First-principles data

| compound | symmetry | case | functional | remark | result |
|---|---|---|---|---|---|
| Ru substituting for Rh at the Σ3 (112)[1-10] symmetric tilt grain boundary in RhAl with the CsCl structure | - | one impurity atom per 0.87 nm² | r²SCAN | not checked against measurements | energy change on moving the solute from a substitutional site in bulk RhAl to the most stable segregation site 0.16 eV |
| aqueous [SiO2(C2H5O2)(OH)]²⁻ ion | - | tetrahedral, singlet, ligand bound by 1 alcohol O, protonated at alcohol O; ligand, in any protonation state: ethylene glycol | ωB97M-V/SMD//B3LYP-D4 with no outer waters | - | Wiberg bond order from Si to the ligand's alcohol O 0.59; smallest Si–O(oxo) WBI 0.91; highest Si–oxo Wiberg bond order 1.03; silicon–hydroxo Wiberg bond order (WBO) 0.62 |
| N dangling bond (backed by two Al and one Ga) with added H near the interface of SiO2 on the polar faces of Al0.25Ga0.75N | - | 1.0 Å into the Al0.25Ga0.75N from its (000-1) nitrogen-face interface with SiO2 (interface 2) | HSE06 | one site in one model | net spin moment, q = 0 0.00 Bohr magnetons |
| Ti on Mo's site in amorphous MoN | - | mean over sites | PBEsol on r2SCAN geometries | not checked against measurements; a learned potential made the glass | E_f of the substitutional defect relative to bulk Ti and bulk Mo -2.09 eV |
| gaseous Bi(NH2)⁻ | - | doublet, anion of: amidobismuth | ωB97X-D3(BJ) | - | zero point energy (ZPE) 0.651 eV |
| amorphous Si3N4 surface with 4.3 NH2 nm⁻² and 4.3 NH nm⁻² | - | reaction [C2H3O2]* + Mo(C6H6)2 → [C2H3O2]Mo(C6H6)* + C6H6 at a full inhibitor layer of acetic acid (bound by AcOH + NH2* → C2H3O2* + NH3; 4.3 per nm²), less one molecule per cell,, slab cell with a surface area of 1.16 nm² | r2SCAN+rVV10 | not checked against measurements; from a constrained structure, not a true saddle; its edge-sharing tetrahedra may be unusually reactive; one patch of a glass that a learned potential made; the slab has a lower form; the true top may be higher | activation energy from the adsorbed state 0.70 eV |
| the reaction RuOF* → RuO* + F* on Ru(0001) precovered with 5.9 N per nm² | - | 1.02 nm² cell | optB88-vdW//rev-vdW-DF2 | this method puts whole depositions too far uphill | ΔE of reaction with adsorbates at infinite separation -0.18 eV |
| the Al adatom on Al-terminated D513 Ni2Al3(10-10) | - | ideal cut, lowest-energy termination | r²SCAN | this method missed its lab check on pure metals' adatoms | migration barrier along [010] 0.61 eV; E_f + E_m, diffusion ∥ [010], stoichiometric, 300 °C 0.84 eV; migration energy barrier E_m along [010] with respect to the path's lowest metastable configuration 0.57 eV; migration energy E_m for motion across [010] 0.66 eV; total activation energy of diffusion (E_form + E_mig), direction perpendicular to [010], stoichiometric crystal at 300 °C 0.89 eV |
| a-InGaZnO4 at a low density of 4.75 g/cm³ | - | In atom (bonded to 5 O; 2.65 Å from the defect) at an O vacancy holding two H (charge 0; as two H on metals; the missing O was bonded to 1 Ga and 2 Zn; nearest metals Ga at 1.8 Å, Zn at 2.0 Å, Zn at 2.8 Å, In at 2.9 Å and Ga at 3.7 Å) | r²SCAN | such values missed their lab check, which had only other elements; a learned potential made the glass | QCC C_Q for In-115 -155 MHz; asymmetry η_Q of the quadrupole coupling tensor 0.86 |
| dried a-SiO2 with strained, exposed Si atoms and 1.4 free OH groups per nm² | - | surface O atom (bonded to H and Si, and to Hf of the adsorbate; 0.3 Å below the adsorbate-free surface's top heavy atom) beside intact adsorbed HfCl4, adsorbed at a surface density of 0.69 × 10¹⁴ per cm² | r2SCAN on r2SCAN+rVV10 geometries | one small patch, and a learned potential made the glass; the surface is metastable, as it has a lower form; at best metastable, as a reacted form is lower | atoms-in-molecules (AIM) charge on O in the ground state -1.48 e; atoms-in-molecules (AIM) charge on O with the core vacancy present and its charge counted -0.95 e |
| (111) face of TiN with a full O adlayer, one-third H-capped, occupying the positions of the missing next N layer | - | surface Ti atom (bonded to 3 O, and to 3 O of the adsorbate; 0.9 Å above the adsorbate-free surface's top heavy atom) beside intact adsorbed O3, adsorbed at a surface density of 1.08 × 10¹⁴ per cm² | r2SCAN ΔSCF on r2SCAN+rVV10 geometries | its lab check passed, but had no case like this; an idealized termination; at best metastable, as a reacted form is lower; a bond of the surface opens | Ti 2p3/2 core-level shift with respect to the substrate line 1.46 eV; initial-state component of the Ti 2p3/2 binding energy shift with respect to the substrate line 1.21 eV; Ti 2p3/2 core-level shift from the substrate line (final-state part only) 0.25 eV |
| gaseous GeCl2(dmae) | - | name: dichloro(2-dimethylaminoethoxo)germanium | ωB97M-V//ωB97X-D3(BJ) | not checked against measurements | AEA (anion rearranges) 3.11 eV |
| a single Ru adatom on Mo(110) with Pb in a quarter of its top layer | - | - | GGA-PBEsol | not checked against measurements; the adatom is metastable, as it's lower once it enters or rearranges the surface; the added element's arrangement is assumed | ΔE_hop, easy direction 1.339 eV; exchange diffusion barrier with a surface atom 0.582 eV |
| rock salt AlN with Ga on 83.3% of the cation sites | - | stress-free, one quasi-random Ga40Al8N48 cell | LDA | the same calculation in r2SCAN+rVV10 missed its lab check | total energy difference with respect to the wurtzite phase 788.2 meV per formula unit |
| an isolated pair of neutral P and Mn atoms | - | lowest electronic state found, relative to the separate atoms | scalar-relativistic Hartree-Fock | not checked against measurements | potential energy of interaction with the atoms 0.5 Å apart 782.0 eV; potential energy of interaction with the atoms 0.6 Å apart 460.4 eV; potential energy of interaction with the atoms 0.7 Å apart 283.9 eV; potential energy of interaction with the atoms 0.8 Å apart 172.9 eV; potential energy of interaction with the atoms 0.9 Å apart 105.9 eV; potential energy of interaction with the atoms 1 Å apart 67.36 eV |
| amorphous Ga2O3 | - | O atom (neighbours Ga at 1.88 Å (which has 5 O), Ga at 1.94 Å (5 O), Ga at 1.96 Å (5 O); 2.52 Å from the defect) at interstitial H (charge -1; as H on metal; nearest metals Ga at 1.6 Å, Ga at 2.1 Å, Ga at 2.8 Å, Ga at 2.8 Å and Ga at 3.5 Å) | r2SCAN ΔSCF | not checked against measurements; a learned potential made the glass; usually not the lowest form at this charge; without the cell's charged background, about 0.2 eV higher per unit of positive charge | O 1s binding energy relative to the average for oxygen in the defect-free film -0.72 eV |
| the reaction RhCl(CO)2* + B* → Rh(CO)2* + BCl* on Rh(211) | - | - | harmonic transition-state theory on RPBE//rev-vdW-DF2 | a lower path, on which other bonds change too, may exist; the barrier may be too low, as DFT didn't follow the whole path | log10 k_fwd (s⁻¹ per site, unit coverages) at 200 °C 2.8; log10 k_fwd (s⁻¹ per site, unit coverages) at 300 °C 4.6; log10 k_fwd (s⁻¹ per site, unit coverages) at 400 °C 5.8; log10 k_b (s⁻¹ per site, unit coverages) at 300 °C 3.8 |
| niobium trialuminide (Al3Nb) | I4/mmm, No. 139 | Vac_Al defect, D0_22 structure, Wyckoff multiplicity 4, site symmetry -4m2 | PBEsol + dilute-defect thermodynamics with r2SCAN vibrations | the same calculation in r2SCAN missed its lab check on diffusion in compounds | lg c_d at thermal equilibrium, 400 °C, stoichiometric material, c_d per lattice site -17.1; lg c_d at thermal equilibrium, 400 °C, +0.2 at.% Al off stoichiometry, c_d per lattice site -20.4; lg c_d at thermal equilibrium, 400 °C, +0.2 at.% Nb off stoichiometry, c_d per lattice site -14.7 |
| HfSiO4 glass | - | one Ar atom, at the transition state in one cell's bottleneck window, ringed by 3 hafnium, 4 silicon and 7 oxygen atoms, centered 1.53 Å from the nearest atom of the unperturbed matrix, closest approach 2.58 Å between argon and oxygen | r2SCAN+rVV10 | a learned potential made the glass | Ar Bader charge 0.00 e; greatest distance moved by any atom of the glass 1.10 Å; strain energy of the glass network 1.48 eV |
| BaAu | Pnma | r2SCAN structure, axes b < c < a | GGA-PBEsol | - | Fermi velocity averaged over the Fermi surface 4.37 ×10⁵ m/s |
| TaBr3* dissociation to TaBr2* + Br* over ε-TaN(10-11) with N termination | - | - | rev-vdW-DF2 | - | breaking Ta-Br bond distance at the TS 3.30 Å; ν‡ (magnitude of the imaginary frequency, fixed slab) 64 cm^-1; net adsorbate charge at the transition state from Bader analysis -0.31 e; ΔZPE‡ (forward) -0.01 eV |
| Cl-terminated Si(100)-(2×1) (one Cl per dimer atom) | - | S atom (bonded to 2 Si of the surface) of adsorbed atomic S, adsorbed at a surface density of 0.85 × 10¹⁴ per cm² | r2SCAN ΔSCF on r2SCAN+rVV10 geometries | its lab check passed, but had no case like this; a bond of the surface opens | E_B(S 2p3/2) (adsorbate-free surface E_vac = 0, calibrated to one experimental line) 167.45 eV |
| trisilylamine adsorbed on bare CoSi2(111), ending in a Si-Co-Si trilayer | - | non-dissociative adsorption, θ = 0.91 nm⁻² | r2SCAN+rVV10 | at best metastable, as a reacted form is lower in r2SCAN+rVV10 | deformation energy of the substrate 0.09 eV; deformation energy of the adsorbate 0.58 eV; interaction energy of the strained adsorbate and surface in the distortion/interaction analysis -1.27 eV; adsorption energy contribution from nonlocal vdW correlation -0.53 eV |
| gaseous SF3 | - | - | ωB97M-V//PBE0-D3(BJ) | - | spin multiplicity 2S+1 of the electronic ground state 2 |